Simulation summary

[r²SCAN+rVV10] MgHg2Cd2Te5 [I-4m2, no. 119]: effective mass of conduction electrons within the a–b plane = 0.080 m_e, conduction-band effective mass along c = 0.092 m_e
[r²SCAN+rVV10] C16H28N10NiO10 [P-1, no. 2]: me* (16° from [100]) = 20 m_e
[r²SCAN+U] Ni2Pt3O8 [C2/m, no. 12]: effective mass of electrons at an angle of 27° to [101] = 0.75 m_e, effective mass of electrons at an angle of 4° to [10−1] = 2.6 m_e, b-axis electron effective mass = 3.2 m_e
[r²SCAN+U] BaInVF6 [P3m1, no. 156]: effective mass of conduction electrons within the a–b plane = 37 m_e, conduction-band effective mass along c = 20 m_e
[DFT-r2SCAN] SrMnS2 [P21/c, no. 14]: me* (10° from [001]) = 0.64 m_e, electron eff. mass (10° off the (100) normal) = 1.3 m_e, b-axis electron effective mass = 1.6 m_e
[r²SCAN+rVV10] Tl2HgI2F2 [C2/m]: b-axis electron effective mass = 0.77 m_e, me* at 12° from the ab-plane normal = 3.6 m_e, me* (12° from [100]) = 4.5 m_e
[r²SCAN+rVV10] K3Sm2YSe6 [C2/m, no. 12]: b-axis electron effective mass = 0.47 m_e, conduction-band effective mass along a = 0.47 m_e, effective electron mass along c* = 0.73 m_e
[DFT-r2SCAN] Ba3LaRu2O9 [P63/mmc, no. 194]: effective mass of conduction electrons within the a–b plane = 2.5 m_e, conduction-band effective mass along c = 1.8 m_e